{"compound": "Ba₃PO₂N₂H (011) surface", "space_group": "Pnma, #62", "method": "HSE06, as a correction to r²SCAN", "remark": "about 0.4 eV less on a face of like energy", "electron affinity (EA) from the HSE06 hybrid functional [eV]": -0.51, "HSE06 ionization potential of the most stable surface [eV]": 3.02}
{"compound": "TlYMgS3", "space_group": "Cmcm", "system": "(010) surface", "method": "HSE06, as a correction to r²SCAN+rVV10", "electron affinity (EA) from the HSE06 hybrid functional [eV]": 2.32}
{"compound": "Al₂LaN₃ (100) surface", "space_group": "Cmc2₁, #36", "method": "HSE06, as a correction to r²SCAN", "remark": "from the mean of two faces 2.1 eV apart; about 0.6 eV more on a face of like energy", "electron affinity (EA) from the HSE06 hybrid functional [eV]": 1.49, "HSE06 ionization potential of the most stable surface [eV]": 4.27}
{"compound": "orthorhombic CaGe₂O₅ (201) surface", "method": "HSE06, as a correction to r²SCAN", "electron affinity (EA) from the HSE06 hybrid functional [eV]": 3.42, "HSE06 depth of the valence band maximum below the vacuum level [eV]": 8.31}